{"compound": "AlPSe2Te2", "space_group": "P1, #1", "method": "MS-PBEl", "computed minimum direct band gap [eV]": 1.431}
{"compound": "As2BaNa4", "space_group": "R-3m, #166", "system": "+2% biaxial strain in the (10-10) plane", "method": "PBEsol+D3", "computed minimum direct band gap [eV]": 0.387}
{"compound": "Ag2CaS4Sn", "space_group": "I-42m, #121", "method": "WC", "computed minimum direct band gap [eV]": 0.970}
{"compound": "NSe2", "space_group": "Im-3, #204", "method": "LDA", "computed minimum direct band gap [eV]": 0.260}
{"compound": "Na2S2Sr", "space_group": "P-3m1, #164", "method": "TPSS", "computed minimum direct band gap [eV]": 3.152}
{"compound": "BIn2N4Sc", "space_group": "R3m, #160", "method": "CAM-B3LYP", "computed minimum direct band gap [eV]": 4.800}
{"compound": "Pb4SSe3", "space_group": "P4/mmm", "method": "PBEsol", "remark": "doubtful: the gap is so narrow that the bands may be crossed or inverted", "computed minimum direct band gap [eV]": 0.122}
{"compound": "As4Co3IrTi4", "space_group": "P-43m, #215", "method": "GW (G0W0 from HSE06)", "computed minimum direct band gap [eV]": 1.892, "median photon energy of the optical transitions [eV]": 4.375}
{"compound": "C6H5IN2", "space_group": "P-1, #2", "method": "HSE06+D3(BJ)", "computed minimum direct band gap [eV]": 2.259, "directionally averaged hole effective mass (harmonic mean) [m_e]": 3.680}
{"compound": "CsS4TlY2", "space_group": "P-6m2, #187", "system": "on the lattice of CsY2TlSe4", "method": "LDA", "computed minimum direct band gap [eV]": 2.227}
{"compound": "CdS2Se3Zn4", "space_group": "Imm2, #44", "system": "-3% biaxial strain in the (100) plane, other dimensions held", "method": "HSE06", "computed minimum direct band gap [eV]": 2.489, "directionally averaged hole effective mass (harmonic mean) [m_e]": 0.349, "average in-plane normal stress (+ tensile, − compressive) [GPa]": -5.109}
{"compound": "GaAl3B2N6", "space_group": "P3m1", "method": "PBEsol", "computed minimum direct band gap [eV]": 3.605}
{"compound": "Ca2O12Pd2SeTe", "space_group": "C2, #5", "method": "LDA", "computed minimum direct band gap [eV]": 1.833}
{"compound": "F6Fr2Hf", "space_group": "P-3m1, #164", "method": "r2SCAN+rVV10", "computed minimum direct band gap [eV]": 7.557}
{"compound": "Ca4GeS3Te2", "space_group": "C2, #5", "method": "r2SCAN0", "computed minimum direct band gap [eV]": 3.548}
{"compound": "selenium dioxide (SeO2)", "space_group": "Pmc21, #26", "system": "+2% biaxial strain in the (010) plane, other dimensions held", "method": "HSE06+D3", "computed minimum direct band gap [eV]": 5.312, "median photon energy of the optical transitions [eV]": 9.088, "total energy per atom referenced to zero strain [meV atom⁻¹]": 2.187, "average in-plane normal stress (+ tensile, − compressive) [GPa]": 1.522}